First-principles data

harmonic transition-state theory on RPBE//rev-vdW-DF2 predicts that the bond-breaking step MoOCl₄* → MoOCl₃* + Cl* on oxygen-precovered molybdenum (110), 10.7 O nm⁻² (slab area 1.12 × 10⁻¹⁴ cm² per cell) (remark: the layer rearranges into a higher form than its reference, and a lower one may exist; a pose with a barely broken bond is lower; an adsorbed state may be short-lived; it may split as it lands; the layer has a lower arrangement that the search missed; the barrier may be far too high, as the path may not begin at the reactant's lowest pose; a lower path, on which other bonds change too, may exist; may be too fast, as any rise to the separated fragments isn't counted) has a log10(k1/s⁻¹), forward step, T = 200 °C of 7.3, a log10(k1/s⁻¹), forward step, T = 300 °C of 8.2 and a log10(k1/s⁻¹), forward step, T = 400 °C of 8.8.
harmonic transition-state theory on RPBE//rev-vdW-DF2 predicts that the bond-breaking step CH₃C(C)CHC(C)CH₃* → CH₃C(C)CHC(C)CH₂* + H* on oxygen-precovered ruthenium (0001), 3.9 O nm⁻² (slab area 1.02 × 10⁻¹⁴ cm² per cell) (remark: the layer rearranges into a higher form than its reference, and a lower one may exist) has a log10(k1/s⁻¹), forward step, T = 200 °C of 0.5, a log10(k1/s⁻¹), forward step, T = 300 °C of 2.6, a log10(k1/s⁻¹), forward step, T = 400 °C of 4.1 and a log10 of the backward rate constant in site⁻¹ s⁻¹ at 300 °C and unit coverages of 8.9.